With r2SCAN+rVV10, we obtain for an antipolar o-Hf0.5Zr0.5O2 (210) film (Pbca, freestanding, 12 cation layers thick) (orientation given in the axes of a 10.0 × 5.2 × 5.1 Å cell, Hf planes alternating with Zr planes, both faces clean) (remark: not checked against measurements) an effective coordination number in cation layer 7, counted from the surface with the higher vacuum level of 6.9, an effective coordination number in cation layer 8, counted from the surface with the higher vacuum level of 6.9, an effective coordination number in cation layer 9, counted from the surface with the higher vacuum level of 6.8, an effective coordination number in cation layer 10, counted from the surface with the higher vacuum level of 6.9, an effective coordination number in cation layer 11, counted from the surface with the higher vacuum level of 6.7 and an effective coordination number in cation layer 12, counted from the surface with the higher vacuum level of 5.3.

With r2SCAN+rVV10, we obtain for a slab model of the tetragonal HfO2 (112) surface (P42/nmc, free-standing, 8 cation layers) (top and bottom surfaces each with 1 × (3 O removed, 2 N put in their place) per 36 Å² in-plane cell, indices in the 3.6 × 3.6 × 5.2 Å basis) (remark: not checked against measurements; the film left that phase as it relaxed, and what it became depends on the search) an effective coordination number in cation layer 7, counted from the surface with the higher vacuum level of 6.0 and an effective coordination number in cation layer 8, counted from the surface with the higher vacuum level of 4.8.

With r2SCAN+rVV10, we obtain for a freestanding (101)-oriented ZrO2 thin film 8 cation layers thick, cut from the ferroelectric orthorhombic Pca2_1 phase (polar c direction, ε∥ = -3% (biaxial), each 35 Å² cell carrying 1 extra OH⁻ on its positive surface and 1 extra H⁺ on its negative surface) (remark: not checked against measurements) an effective coordination number in cation layer 7, counted from the positively polarized surface of 6.3 and an effective coordination number in cation layer 8, counted from the positively polarized surface of 5.1.